## β-Si3N4(0001) with 6.0 NH2 and 6.0 NH per nm², N atom (in C6H19HfN4; bonded to 2 C and Hf; one of 2 alike) of the adsorbed product of the step N-Hf(NEtMe)3* + N2H4 → N-Hf(NEtMe)2(NHNH2)* + HNEtMe (earlier: Hf(NEtMe)4 binds at N-H and loses NEtMe as HNEtMe), coverage 0.67 per nm²
r2SCAN ΔSCF on r2SCAN+rVV10 geometries results
remark: its lab check passed, but had no case like this; the product may have lower forms
N 1s BE (vs. E_vac of the adsorbate-free surface, one-point calibration to experiment): 401.20 eV
N 1s relative binding energy (substrate line set to zero): 0.78 eV
initial-state component of the N 1s binding energy shift with respect to the substrate line: 0.48 eV
final-state term of ΔE_B(N 1s) relative to the substrate peak: 0.30 eV

## (101) face of alpha-cristobalite SiO2 carrying 4.9 hydroxyls per square nanometre as single silanols, N atom (in C7H12NOZr; bonded to 2 C and Zr) of the adsorbed product of the step O-Zr(C5H5)(NMe2)2* + H2O → O-Zr(C5H5)(NMe2)(OH)* + HNMe2 (earlier: ZrCp(NMe2)3 binds at O-H and loses NMe2 as HNMe2), adsorbed at a surface density of 0.61 × 10¹⁴ per cm²
HSE06 ΔSCF on r2SCAN+rVV10 geometries results
remark: its lab check passed, but had no case like this; the product may have lower forms
N 1s BE (vs. E_vac of the adsorbate-free surface, one-point calibration to experiment): 403.47 eV